compound, system, theory, WBI of the Ge–Si bond to the leaving group, IAO charge on the central Ge atom [e], IAO charge on the leaving Si [e], Wiberg index of the developing Ge···O bond
"TS1, in water, for the OH⁻ anion, accompanied by N(CH₃)₄⁺, cleaving the Ge-Si bond of GeH(SiH₃)(OH)-SiH₃ (SiGe cluster model)", "3 further explicit waters, etchant at 1 mol/L, its parts already together, direct path with no adduct; at this point: Ge-O forms and Ge-Si breaks", ωB97M-V/SMD//B3LYP-D4, 0.10, 0.98, -0.29, 0.69